Computed values

According to r²SCAN+U, the (110) facet of ZrV<sub>3</sub>O<sub>9</sub> (Cc, no. 9) (terminated by O over O, O and ZrVO and, on the other side, terminated by V over O) has a mean surface energy of 0.66 J/m² and a mean tensile surface stress averaged over directions of 0.1 N/m.
According to DFT (r2SCAN), the (10-10) facet of Ti<sub>3</sub>Rh<sub>2</sub>In<sub>3</sub> (P-62m, no. 189) (terminated by TiIn over In and, on the other side, terminated by In over Rh) has a mean surface energy of 1.52 J/m² and a mean tensile surface stress averaged over directions of 1.4 N/m.
At the DFT (r2SCAN) level, the (110) facet of Ag<sub>2</sub>InBSe<sub>4</sub> (I-4, no. 82) (terminated by AgBSe<sub>2</sub> over Se and, on the other side, terminated by Se over AgIn) shows a mean surface energy of 0.29 J/m² and a mean tensile surface stress averaged over directions of 0.6 N/m.
At the DFT (r2SCAN) level, the (100) facet of CoCu<sub>3</sub>Al<sub>4</sub> (P4/mmm, no. 123) (terminated by CoCu<sub>3</sub> over 4 Al and, on the other side, terminated by 4 Al over CoCu<sub>3</sub>) shows a mean surface energy of 1.92 J/m² and a mean tensile surface stress averaged over directions of 2.6 N/m.
At the DFT (r2SCAN) level, the (100) facet of elpasolite BiNaCs₂F₆ (No. 225) (outermost layer Cs₂F₂, subsurface NaBiF₄ and, on the other side, outermost layer NaBiF₄, subsurface Cs₂F₂) shows a mean surface energy of 0.28 J/m² and a mean tensile surface stress averaged over directions of 0.8 N/m.
According to DFT (r2SCAN), the (11-21) facet of ScMnGe (P-62m, no. 189) (terminated by MnGe over Sc and, on the other side, terminated by 2 Ge over 2 Sc) has a mean surface energy of 1.41 J/m² and a mean tensile surface stress averaged over directions of 0.8 N/m.
At the DFT (r2SCAN) level, the (101) facet of Co<sub>2</sub>ZnGa (I4/mmm, no. 139) (terminated by Co over Ga and, on the other side, terminated by Zn over Co) shows a mean surface energy of 2.05 J/m² and a mean tensile surface stress averaged over directions of 0.5 N/m.
At the DFT (r2SCAN) level, the (111) facet of zinc blende GeSi (F-43m, no. 216) (terminated by Si over Ge and, on the other side, terminated by Ge over Si) shows a mean surface energy of 1.59 J/m² and a mean tensile surface stress averaged over directions of -0.6 N/m.
At the DFT (r2SCAN) level, the (100) facet of Sc<sub>5</sub>ZrZn<sub>4</sub> (P4/mmm, no. 123) (terminated by Zn (out of ZrZn<sub>4</sub>) over 5 Sc and, on the other side, terminated by ZrZn<sub>3</sub> (out of ZrZn<sub>4</sub>) over 5 Sc) shows a mean surface energy of 1.62 J/m² and a mean tensile surface stress averaged over directions of 1.4 N/m.
According to DFT (r2SCAN), the (101) facet of BaAg<sub>2</sub>Sn<sub>2</sub> (I4/mmm, no. 139) (terminated by Ba over Ag and, on the other side, terminated by Ag over Sn) has a mean surface energy of 0.75 J/m² and a mean tensile surface stress averaged over directions of 0.6 N/m.
According to r²SCAN+rVV10, the (001) facet of Ba<sub>3</sub>Ge<sub>2</sub>N<sub>2</sub> (P2<sub>1</sub>/m, no. 11) (terminated by Ge over Ba and, on the other side, terminated by Ba over N) has a mean surface energy of 1.03 J/m² and a mean tensile surface stress averaged over directions of 0.6 N/m.
At the DFT (r2SCAN) level, the (001) surface of YHfAu4 (P4/mmm) (ending in Au over Hf and, on the other side, ending in Au over Y) shows a mean surface energy of 1.59 J/m² and a mean tensile surface stress averaged over directions of 2.1 N/m.
According to DFT (r2SCAN), the (10-11) facet of titanium monosulfide (P-6m2, no. 187) (terminated by S over Ti and, on the other side, terminated by Ti over S) has a mean surface energy of 1.57 J/m² and a mean tensile surface stress averaged over directions of 1.7 N/m.
At the DFT (r2SCAN) level, the (001) surface of Ni3Pt (Pmmm) (ending in half a plane of Ni over Ni and Ni and, on the other side, ending in half a plane of Ni over Pt) shows a mean surface energy of 2.35 J/m² and a mean tensile surface stress averaged over directions of 2.5 N/m.
According to DFT (r2SCAN), the (001) facet of NiPt<sub>3</sub> (Cmmm, no. 65) (terminated by NiPt over 2 Pt and, on the other side, terminated by 2 Pt over NiPt) has a mean surface energy of 2.18 J/m² and a mean tensile surface stress averaged over directions of 2.0 N/m.
According to DFT (r2SCAN), the (102) facet of HZO (P-4m2, no. 115) (terminated by a half-occupied layer of O over a half-occupied layer of O and Zr and, on the other side, terminated by a half-occupied layer of O over a half-occupied layer of O and Hf) has a mean surface energy of 1.26 J/m², a filled surface states above valence top of 1.13 eV and a mean tensile surface stress averaged over directions of 4.2 N/m.
According to DFT (r2SCAN), the (10-10) facet of Mg<sub>5</sub>Rh<sub>2</sub> (P6<sub>3</sub>/mmc, no. 194) (terminated by 2 Mg over Mg and, on the other side, terminated by Mg over 2 Rh) has a mean surface energy of 1.12 J/m² and a mean tensile surface stress averaged over directions of 1.4 N/m.
According to r²SCAN+U, the (001) surface of MgFeSn2O6 (P1) (ending in Fe over 3 O and, on the other side, ending in Mg over 3 O) has a mean surface energy of 0.81 J/m² and a mean tensile surface stress averaged over directions of -2.2 N/m.
According to r²SCAN+rVV10, the (110) surface of CuGaTeSe (Cc) (ending in Se over Ga, Se and Ga and, on the other side, ending in Cu over Te) has a mean surface energy of 0.60 J/m² and a mean tensile surface stress averaged over directions of 0.1 N/m.
At the DFT (r2SCAN) level, the (10-11) facet of Fe<sub>3</sub>Rh<sub>4</sub>Zn (R-3m, no. 166) (terminated by Rh over Fe, Rh, Fe, Rh and Fe and, on the other side, terminated by Zn over Rh) shows a mean surface energy of 2.42 J/m² and a mean tensile surface stress averaged over directions of 2.2 N/m.
At the DFT (r2SCAN) level, the (111) facet of B2 LaAg (terminated by La over Ag and, on the other side, terminated by Ag over La) shows a mean surface energy of 0.93 J/m² and a mean tensile surface stress averaged over directions of 0.9 N/m.
At the DFT (r2SCAN) level, the (110) facet of bismuth platinate pyrochlore (terminated by 2 O over BiPt and, on the other side, terminated by BiPtO<sub>3</sub> over 2 O) shows a mean surface energy of 0.95 J/m² and a mean tensile surface stress averaged over directions of -0.2 N/m.
At the DFT (r2SCAN) level, the (0001) facet of LaNiSb (P6<sub>3</sub>/mmc, no. 194) (terminated by NiSb over La and, on the other side, terminated by La over NiSb) shows a mean surface energy of 1.38 J/m² and a mean tensile surface stress averaged over directions of 1.8 N/m.
At the DFT (r2SCAN) level, the (101) facet of PrMn<sub>2</sub>Si<sub>2</sub> (I4/mmm, no. 139) (terminated by Pr over Mn and, on the other side, terminated by Mn over Si) shows a mean surface energy of 1.63 J/m² and a mean tensile surface stress averaged over directions of 0.5 N/m.
At the DFT (r2SCAN) level, the (103) facet of Ba<sub>4</sub>Sc<sub>3</sub>O<sub>10</sub> (I4/mmm, no. 139) (terminated by O over O, ScO and Ba and, on the other side, terminated by O over ScO and Ba) shows a mean surface energy of 0.93 J/m² and a mean tensile surface stress averaged over directions of 0.3 N/m.
According to DFT (r2SCAN), the (210) surface of Ti3AlC4 (Pm-3m) (ending in Ti2C2 over TiAlC2 and, on the other side, ending in TiAlC2 over Ti2C2) has a mean surface energy of 2.49 J/m² and a mean tensile surface stress averaged over directions of 1.5 N/m.
At the r²SCAN+rVV10 level, the (40-1) facet of CrTi<sub>2</sub>S<sub>6</sub> (C2/m, no. 12) (terminated by S over Cr and, on the other side, terminated by S over Ti) shows a mean surface energy of 0.40 J/m² and a mean tensile surface stress averaged over directions of 0.2 N/m.
At the DFT (r2SCAN) level, the (011) facet of SrLaPt<sub>2</sub> (Amm2, no. 38) (terminated by a half-occupied layer of La over Sr and, on the other side, terminated by a half-occupied layer of La over Pt) shows a mean surface energy of 1.05 J/m² and a mean tensile surface stress averaged over directions of 0.5 N/m.
According to DFT (r2SCAN), the (111) facet of half-Heusler ThPtSn (terminated by Sn over Pt and, on the other side, terminated by Th over Pt) has a mean surface energy of 1.49 J/m², a filled surface states above valence top of 0.18 eV, an empty surface states below conduction bottom of 0.34 eV and a mean tensile surface stress averaged over directions of 0.8 N/m.
At the DFT (r2SCAN) level, the (001) surface of Y5MgZn4 (P4/mmm) (ending in Mg over Y and, on the other side, ending in Y over Zn) shows a mean surface energy of 0.96 J/m² and a mean tensile surface stress averaged over directions of 1.3 N/m.
At the r²SCAN+rVV10 level, the (111) facet of La<sub>3</sub>AlO (Pm-3m, no. 221) (terminated by O over La<sub>3</sub>Al and, on the other side, terminated by La<sub>3</sub>Al over O) shows a mean surface energy of 1.23 J/m² and a mean tensile surface stress averaged over directions of 0.5 N/m.
At the DFT (r2SCAN) level, the (013) facet of Sc<sub>3</sub>Mg<sub>4</sub>Al (Immm, no. 71) (terminated by Sc over Sc and Mg and, on the other side, terminated by Sc over Mg) shows a mean surface energy of 1.19 J/m² and a mean tensile surface stress averaged over directions of 1.3 N/m.